Compound & Space group & System & Theory & Remark & Result \\
\hline
baddeleyite (O₂Zr) & - & Se substituting for O, on the O site with 3 Zr neighbours at a mean 2.09 Å, net spin 0 μB at charge +4 and 1 μB at charge +3, in a metastable form at charge +4 & DD-r²SCAN & it has rearranged away from the named sites; one charge is never the lowest (negative U); such values missed their lab check & emission width at 0 K (electron capture at charge +4) 0.50 eV \\
4H-CSi & P6₃mc, no. 186 & H interstitial neighboring a Si-on-C antisite, on the hexagonal site of C, net spin 1 μB at charge 0 and 0 μB at charge -1, in a metastable form at charge -1 & HSE & one charge is never the lowest (negative U); such values missed their lab check & emission width at 0 K (hole capture at charge -1) 0.49 eV \\
m-HfO₂ & - & W substituting for Hf neighboring Si substituting for Hf, net spin 1 μB at charge +1 and 2 μB at charge 0, in a metastable form at charge 0 & DD-r²SCAN & such values missed their lab check & emission width at 0 K (electron capture at charge +1) 0.57 eV \\
C & Fd3̄m, no. 227 & H interstitial neighboring a lattice vacancy, net spin 0 μB at charge +1 and 1 μB at charge 0 & HISS & may be a broken-symmetry spin state; such values missed their lab check & emission width at 0 K (electron capture at charge +1) 0.35 eV \\
wurtzite GaN & P63mc & Cd on Ga's site next to a vacancy of Ga, net spin 1 μB at charge +1 and 0 μB at charge 0 & HISS & the same atoms are lower as another defect; such values missed their lab check & emission width at 0 K (electron capture at charge +1) 0.45 eV; emission width at 0 K (hole capture at charge 0) 0.43 eV \\
Si-I & - & C interstitial neighboring a Zn substitutional, net spin 1 μB at charge +1 and 0 μB at charge 0 & HISS & it has rearranged away from the named sites; the same atoms are lower as another defect; such values missed their lab check & emission width at 0 K (electron capture at charge +1) 0.14 eV; emission width at 0 K (hole capture at charge 0) 0.11 eV \\
rhombohedral AlLaO₃ & - & Fe substituting for Al, net spin 3 μB at charge +2 and 2 μB at charge +1 & r²SCAN & the spin is unsure; such values missed their lab check & emission width at 0 K (electron capture at charge +2) 0.47 eV \\
ordered Hf₀.₅Zr₀.₅O₂ & Pc, no. 7 & Ag substituting for Hf, net spin 1 μB at charge -2 and 0 μB at charge -3 & HSE & such values missed their lab check & emission width at 0 K (electron capture at charge -2) 0.57 eV \\
rocksalt MgO & - & C substituting for O, net spin 1 μB at charge +3 and 2 μB at charge +2, in a metastable form at charge +2 & HSE & it has rearranged away from the named sites; one charge is never the lowest (negative U); a lower electronic state was found; such values missed their lab check & emission width at 0 K (electron capture at charge +3) 0.62 eV; emission width at 0 K (hole capture at charge +2) 0.64 eV \\
wurtzite OZn & P6₃mc, no. 186 & O vacancy neighboring Ag substituting for Zn, net spin 1 μB at charge 0 and 0 μB at charge -1 & DD-r²SCAN & one charge is never the lowest (negative U); such values missed their lab check & emission width at 0 K (hole capture at charge -1) 0.38 eV \\
zincblende Si₀.₅Ge₀.₅ & - & Ge vacancy neighboring Ga substituting for Si, an ordered alloy, net spin 1 μB at charge 0 and 2 μB at charge -1 & HISS & the same atoms are lower as another defect; the spin is unsure; such values missed their lab check & emission width at 0 K (electron capture at charge 0) 0.12 eV \\
alpha-Al2O3 & R-3c & Ta on Al's site, net spin 1 μB at charge -3 and 0 μB at charge -4, in a metastable form at charge -4 & HSE & one charge is never the lowest (negative U); such values missed their lab check & emission width at 0 K (hole capture at charge -4) 0.65 eV \\